First-principles data

YCo5 [P6/mmm] | r²SCAN, from the Fermi surface | direction-averaged plasma frequency 4.04 eV
La₂RuCuH₂ [R3m, rhombohedral] | r²SCAN, from the Fermi surface | direction-averaged plasma frequency 2.50 eV